DFT results

N on O's site near the interface of amorphous SiO2 on amorphous InGaZnO4 (model 2) (6.4 Å into the amorphous InGaZnO4 from interface 1) was studied in TASK (remark: one site in one model; a metastable level in HSE06; includes a wider rearrangement of the stack; an unsure charge correction; the same calculation in HSE06 missed its lab check), where its Fermi level above the amorphous InGaZnO4 VBM at which charge states +4 and +3 have equal formation energy equals 1.17 eV.
O-deficient site (V_O) with added S close to the a-Al2O3/a-InGaZnO4 interface (d_int = 2.4 Å (in a-InGaZnO4, from interface #1)) was studied in TASK (remark: one site in one model; one charge is only metastable; the glass itself may hold the carrier; the same calculation in HSE06 missed its lab check), where its Fermi level above the amorphous InGaZnO4 VBM at which charge states +1 and 0 have equal formation energy equals -0.16 eV.
interstitial oxygen near the interface between amorphous HfO2 and the underlying amorphous InGaZnO4 (at a depth of 3.9 Å in amorphous HfO2 from interface 1, bonded to 3 Hf + 1 O for q = +2 and to 3 Hf for q = -2) was studied in HISS (remark: one site in one model; includes a wider rearrangement of the stack; the defect moves or rebonds away from this site; not converged with the cell's size; its depth differs with its charge; the same calculation in HSE06 missed its lab check), where its Fermi level above the amorphous InGaZnO4 VBM at which charge states +1 and -2 have equal formation energy equals 2.24 eV.